ωB97M-V/SMD//B3LYP-D4 gives aqueous Si(NH2)3-CH2SiH3 (before any attack on the bond shown by the dash) a Si-C Wiberg bond order (bond to the leaving group) of 0.75, an intrinsic atomic orbital charge on the central Si of 1.68 e, an intrinsic atomic orbital charge on the leaving C of -1.12 e, a HOMO energy of -9.201 eV and a LUMO energy (may be a diffuse state) of 0.917 eV. HSE06-D3(BJ)//r²SCAN+rVV10 with a CCSD(T) cluster correction gives the etch step (*N)SiF3 + H2O(g) → *NH + SiF3(OH)(g) (H2O breaking the last Si-N back bond; once the site has reacted with 2 HF; the site also has a dative bond to *NH2) on a-Si3N4 surface at coverages of 4.3 nm⁻² for NH2 and 4.3 nm⁻² for NH (initial coordination shell of Si: three F at 1.61, 1.61 and 1.63 Å, two N at 1.73 and 2.15 Å, rupture of the 1.73 Å bond, supercell area 1.16 nm²) (remark: not checked against measurements; one patch of a glass that a learned potential made; one site of one small amorphous model; the surface is metastable, as it has a lower form) an adsorption energy before reaction (negative if bound) of -0.39 eV. rev-vdW-DF2 predicts that AlH3Cl_ads on cobalt (0001) has a net Bader charge on the adsorbate of 0.18 e, a work function change on adsorption (one adsorbate per 0.85 nm²) of 0.36 eV and a highest harmonic wavenumber of the adsorbate of 1666 cm-1. a collision-limit estimate on ωB97M-V//PBE0-D3(BJ) with Lindemann falloff gives the gas-phase reaction Ni(CH2CHCH2)Cp → Ni(CH2CHCH2) + Cp (remark: not checked against measurements; unsure, as CCSD(T) disagrees) a log10 of an upper bound on the rate constant in s⁻¹ (300 °C, in 100 Pa of N2) of -13.0.